First-principles data

YFeCd5 (P4/mmm), +1.6% biaxial strain in the (110) plane
functional: HSE12
remark: not the ground state
magnetic moment: 0.0 μB/atom

HfPtSSe3 (Cm)
functional: rev-vdW-DF2
enthalpy of formation: -0.9 eV atom⁻¹